{"formula": "amorphous HfO2 with 6.7 OH per nm²", "case": "reaction O-[C6H12BO2]* + HfCl4 → O-HfCl3* + [C6H12BO2]Cl at a full inhibitor layer of pinacolborane (bound by HBpin + H* → BC6H12O2* + H2; 3.3 per nm²), 1.19 nm² cell", "xc": "r2SCAN+rVV10", "remark": "a surface atom is drawn up, over an unknown barrier; an unconfirmed saddle; includes a rearrangement of the surface; one patch of a glass that a learned potential made; other bonds change too", "qB(reacting O, TS) from Bader charge analysis [e]": -1.31, "qB(reacting B, TS) from Bader charge analysis [e]": 2.33, "qB(reacting Hf, TS) from Bader charge analysis [e]": 2.60, "qB(reacting Cl, TS) from Bader charge analysis [e]": -0.73}
{"formula": "bare W(110) surface", "case": "reaction MoO2(acac)2 → C10H13MoO6* + H* (by C-H scission; MoO2(acac)2 = bis(acetylacetonato)dioxomolybdenum) at a full inhibitor layer of acetic acid (bound by AcOH → C2H3O2* + ½ H2; 7.4 per nm²), cell footprint 1.48 nm²", "xc": "optB88-vdW//r2SCAN+rVV10", "remark": "not checked against measurements; from a constrained structure, not a true saddle; the inhibitors move aside, over an unknown barrier", "ETS relative to the separated reactants [eV]": 3.12, "transition-state energy relative to the adsorbed state [eV]": 4.13, "ΔE‡ shift of the TS level by the inhibitor (inhibited − uninhibited, best site on each) [eV]": 8.30}
{"formula": "TiN(111) with a full monolayer of O at the next-layer N lattice sites and 1/3 ML H bonded to O", "case": "reaction Mo(PhEt)2 → MoC8H10(H)* + C8H10* (addition of the surface's O-H to its PhEt ligand and its Mo, with what it took from the surface in brackets, in which further bonds part too; Mo(PhEt)2 = bis(ethylbenzene)molybdenum), cell footprint 1.62 nm²", "xc": "rev-vdW-DF2//r2SCAN+rVV10", "remark": "not checked against measurements", "adsorbed-product state energy with respect to the isolated reactants (with annealing of the surface) [eV]": -1.25}
{"formula": "a-SiO2 with an OH site density of 4.1 sites/nm²", "case": "reaction O-H* + ZrCp(NMe2)3 → O-Zr(C5H5)(NMe2)2* + HNMe2 (ZrCp(NMe2)3 = (cyclopentadienyl)tris(dimethylamido)zirconium) at a full inhibitor layer of (dimethylamino)trimethylsilane (bound by SiMe3(NMe2) + H* → SiC3H9* + C2H7N; 2.8 per nm²), less one molecule per cell,, 1.45 nm² slab cell, gas phase at 10 Pa", "xc": "transition-state theory on ωB97M-V//r2SCAN+rVV10", "remark": "not checked against measurements; an unconfirmed saddle; one patch of a glass that a learned potential made; the separated products may be too high; the slab has a lower form; with estimated vibrations", "log10 of the net turnover frequency in s⁻¹ at 150 °C, neglecting competing reactions": 4.0, "log10 of the net turnover frequency in s⁻¹ at 250 °C, neglecting competing reactions": 2.9, "log10 of the net turnover frequency in s⁻¹ at 350 °C, neglecting competing reactions": 1.9}